According to DFT-PBEsol, the monoclinic Ni₂Pt₄Fe₃(100) surface (space group C2/m) (15.7 Å thick film) has a surface formation energy of 2.41 J m-2.
At the DFT-HSE06 level, the orthorhombic Fe₂CuS₃(010) surface (space group Pnma) (9.6 Å thick film) (remark: doubtful: it includes the strain energy of another functional's geometry) shows a surface formation energy of 0.07 J m-2.